WC run on beta-silicon nitride, at 15 GPa finished: electron band mass = 0.49 m_0 [experiment: Si3N4 (amorphous): electron mass = 0.5 m_e (film, approximate value)]
PBEsol run on LaLuY2O6 (Pm, no. 6), -3% uniaxial strain along [010] finished: electron band mass = 0.94 m_0
PBEsol run on GaAl2Sb3 (I-4m2) finished: electron band mass = 0.07 m_0
LDA run on potassium phosphide (K3P) (P63/mmc, no. 194), +3.6% shear strain between [1-100] and [0001] finished: electron band mass = 0.14 m_0